Simulation summary

* orthorhombic CuGaSeS (I212121, #24): DFT (r2SCAN) bulk modulus 77 GPa
* tetragonal PrMnO4 (I41/amd, #141): r2SCAN+U bulk modulus 121 GPa
* (103) tetragonal tungsten disilicide surface (I4/mmm, #139): DFT (r2SCAN) E_vac − E_F 4.55 eV [experiment: WSi2 (I4/mmm): work function 4.7 eV (300 K)]
* monoclinic Co2(AsO4)Cl (P21/m, #11): DFT (PBEsol) formation energy per atom -0.92 eV per atom